Ti2TaVC4 (space group C2/m), ε_biax = -4.5% in the (001) plane; GFN1-xTB (tight binding); cell volume per atom 8.1 Å3/atom